Computed values

compound; system; functional; remark; step dipole per period along the edge (positive values lower the work function) [D]
cobalt disilicide; A-type step on the (111) surface, fluorite structure, unreconstructed, terrace ending in a whole Si-Co-Si layer, one layer high, from the vicinal (335) surface with terraces 11.9 Å wide, third lowest-energy edge termination in PBEsol at midway chemical potentials, whose least coordinated atom is Co with 4 neighbours, with 1 fewer Si atom per period than the crystal and its terraces would have; RPBE on rescaled PBEsol geometries; such dipoles came out smaller than the few measured ones; 0.623